At the r2SCAN meta-GGA level, BiY2O2 [I4/mmm] (remark: without LO-TO splitting) shows a highest Γ-point phonon frequency of 537 1/cm.

At the PET-MAD-S 1.6 (machine-learned potential) level, Zr2TiNb6 [Fmmm] shows an average volume per atom of 19.3 A^3/atom.